Calculated properties

DFT (r2SCAN) run on monoclinic Sc4As2TeSe in P2/m (remark: metallic, and in good metals electrons carry most of the heat) finished: bulk over shear modulus = 1.52, longitudinal sound speed = 5.50 km/s, transverse sound speed = 3.26 km/s, mean sound speed = 3.61 km/s, Debye temperature = 385 K, minimum lattice thermal conductivity = 0.86 W/(m K)
r2SCAN+rVV10 run on tetragonal SrInP in P4/nmm (remark: metallic, and in good metals electrons carry most of the heat) finished: bulk over shear modulus = 1.51, longitudinal sound speed = 4.13 km/s, transverse sound speed = 2.45 km/s, mean sound speed = 2.71 km/s, Debye temperature = 264 K, minimum lattice thermal conductivity = 0.54 W/(m K)
DFT (r2SCAN) run on triclinic Hf2ON2 in P1 finished: bulk over shear modulus = 2.09, longitudinal sound speed = 5.94 km/s, transverse sound speed = 3.21 km/s, mean sound speed = 3.59 km/s, Debye temperature = 458 K, minimum lattice thermal conductivity = 1.3 W/(m K)
r2SCAN+rVV10 run on triclinic C10H12N4OS in P-1 finished: bulk over shear modulus = 2.02, longitudinal sound speed = 4.02 km/s, transverse sound speed = 2.19 km/s, mean sound speed = 2.45 km/s, Debye temperature = 347 K, minimum lattice thermal conductivity = 1.1 W/(m K)
DFT (r2SCAN) run on La2Sc2Ga2O in I4/mmm (remark: metallic, and in good metals electrons carry most of the heat) finished: bulk over shear modulus = 1.43, longitudinal sound speed = 4.75 km/s, transverse sound speed = 2.86 km/s, mean sound speed = 3.16 km/s, Debye temperature = 333 K, minimum lattice thermal conductivity = 0.73 W/(m K)
DFT (r2SCAN) run on cubic Cu3CrSe4 in P-43m (remark: metallic, and in good metals electrons carry most of the heat) finished: bulk over shear modulus = 2.02, longitudinal sound speed = 3.41 km/s, transverse sound speed = 1.86 km/s, mean sound speed = 2.08 km/s, Debye temperature = 221 K, minimum lattice thermal conductivity = 0.51 W/(m K)
DFT (r2SCAN) run on Mg5Ti in Pmma (remark: metallic, and in good metals electrons carry most of the heat) finished: bulk over shear modulus = 1.76, longitudinal sound speed = 6.09 km/s, transverse sound speed = 3.46 km/s, mean sound speed = 3.85 km/s, Debye temperature = 414 K, minimum lattice thermal conductivity = 0.94 W/(m K)
DFT (r2SCAN) run on NaScF4 in P31 finished: bulk over shear modulus = 1.90, longitudinal sound speed = 5.90 km/s, transverse sound speed = 3.28 km/s, mean sound speed = 3.65 km/s, Debye temperature = 470 K, minimum lattice thermal conductivity = 1.3 W/(m K)
r2SCAN+rVV10 run on monoclinic (H3O)Br·H2O in P21/c finished: bulk over shear modulus = 2.38, longitudinal sound speed = 3.40 km/s, transverse sound speed = 1.76 km/s, mean sound speed = 1.97 km/s, Debye temperature = 267 K, minimum lattice thermal conductivity = 0.80 W/(m K)
r2SCAN+rVV10 run on monoclinic Fe2TaTe3 in P21/m (remark: metallic, and in good metals electrons carry most of the heat) finished: bulk over shear modulus = 1.51, longitudinal sound speed = 2.80 km/s, transverse sound speed = 1.66 km/s, mean sound speed = 1.84 km/s, Debye temperature = 190 K, minimum lattice thermal conductivity = 0.41 W/(m K)
r2SCAN+rVV10 run on rhombohedral RbPt2Se3 in R-3m finished: bulk over shear modulus = 1.99, longitudinal sound speed = 2.73 km/s, transverse sound speed = 1.50 km/s, mean sound speed = 1.67 km/s, Debye temperature = 167 K, minimum lattice thermal conductivity = 0.36 W/(m K)
DFT (r2SCAN) run on Al2CO in Pna21 finished: bulk over shear modulus = 1.79, longitudinal sound speed = 9.70 km/s, transverse sound speed = 5.49 km/s, mean sound speed = 6.11 km/s, Debye temperature = 814 K, minimum lattice thermal conductivity = 2.3 W/(m K)
DFT (r2SCAN) run on TiVC2 in P63/mmc (remark: metallic, and in good metals electrons carry most of the heat) finished: bulk over shear modulus = 1.82, longitudinal sound speed = 9.53 km/s, transverse sound speed = 5.37 km/s, mean sound speed = 5.97 km/s, Debye temperature = 840 K, minimum lattice thermal conductivity = 2.5 W/(m K)
DFT (r2SCAN) run on monoclinic YCuGe2 in P21/m (remark: metallic, and in good metals electrons carry most of the heat) finished: bulk over shear modulus = 1.99, longitudinal sound speed = 4.84 km/s, transverse sound speed = 2.65 km/s, mean sound speed = 2.96 km/s, Debye temperature = 333 K, minimum lattice thermal conductivity = 0.81 W/(m K)
DFT (r2SCAN) run on orthorhombic MgF2 in Imma finished: bulk over shear modulus = 4.62, longitudinal sound speed = 6.02 km/s, transverse sound speed = 2.47 km/s, mean sound speed = 2.79 km/s, Debye temperature = 317 K, minimum lattice thermal conductivity = 0.89 W/(m K) [expt.: MgF2 (rutile, P42/mnm): longitudinal speed of sound = 7.41 km/s (polycrystal, 298 K, ultrasonic pulse), transverse speed of sound = 4.164 km/s (polycrystal, 298 K, ultrasonic pulse); MgF2 (tetragonal, P42/mnm): Debye temperature = 535 K (single crystal)]
DFT (r2SCAN) run on orthorhombic SrSn in Pnma (remark: metallic, and in good metals electrons carry most of the heat) finished: bulk over shear modulus = 1.47, longitudinal sound speed = 3.74 km/s, transverse sound speed = 2.23 km/s, mean sound speed = 2.47 km/s, Debye temperature = 225 K, minimum lattice thermal conductivity = 0.43 W/(m K)
DFT (r2SCAN) run on hexagonal NbFe6P4 in P-6m2 (remark: metallic, and in good metals electrons carry most of the heat) finished: bulk over shear modulus = 1.61, longitudinal sound speed = 6.48 km/s, transverse sound speed = 3.78 km/s, mean sound speed = 4.19 km/s, Debye temperature = 549 K, minimum lattice thermal conductivity = 1.5 W/(m K)
DFT (r2SCAN) run on monoclinic Nd2MgRuO6 in P21/c finished: bulk over shear modulus = 3.09, longitudinal sound speed = 5.85 km/s, transverse sound speed = 2.78 km/s, mean sound speed = 3.13 km/s, Debye temperature = 406 K, minimum lattice thermal conductivity = 1.2 W/(m K)
r2SCAN+rVV10 run on monoclinic HgSnS in P21/m finished: bulk over shear modulus = 2.64, longitudinal sound speed = 2.14 km/s, transverse sound speed = 1.07 km/s, mean sound speed = 1.20 km/s, Debye temperature = 119 K, minimum lattice thermal conductivity = 0.26 W/(m K)
DFT (r2SCAN) run on cubic Mg6HfS8 in Fm-3m finished: bulk over shear modulus = 1.46, longitudinal sound speed = 6.21 km/s, transverse sound speed = 3.71 km/s, mean sound speed = 4.11 km/s, Debye temperature = 459 K, minimum lattice thermal conductivity = 1.1 W/(m K)
DFT (r2SCAN) run on orthorhombic Ca2Ga2Sn2O9 in Pbcn finished: bulk over shear modulus = 2.14, longitudinal sound speed = 6.26 km/s, transverse sound speed = 3.36 km/s, mean sound speed = 3.75 km/s, Debye temperature = 479 K, minimum lattice thermal conductivity = 1.3 W/(m K)
DFT (r2SCAN) run on tetragonal Y2Pd3ZnGa4 in P-4m2 (remark: metallic, and in good metals electrons carry most of the heat) finished: bulk over shear modulus = 4.71, longitudinal sound speed = 4.31 km/s, transverse sound speed = 1.75 km/s, mean sound speed = 1.99 km/s, Debye temperature = 225 K, minimum lattice thermal conductivity = 0.63 W/(m K)
DFT (r2SCAN) run on rhombohedral Ag6SeF12 in R-3 (remark: metallic, and in good metals electrons carry most of the heat) finished: bulk over shear modulus = 6.52, longitudinal sound speed = 3.64 km/s, transverse sound speed = 1.30 km/s, mean sound speed = 1.48 km/s, Debye temperature = 178 K, minimum lattice thermal conductivity = 0.57 W/(m K)
DFT (r2SCAN) run on hexagonal Ba5Ga5As in P-6m2 (remark: metallic, and in good metals electrons carry most of the heat) finished: bulk over shear modulus = 1.56, longitudinal sound speed = 3.36 km/s, transverse sound speed = 1.98 km/s, mean sound speed = 2.19 km/s, Debye temperature = 211 K, minimum lattice thermal conductivity = 0.42 W/(m K)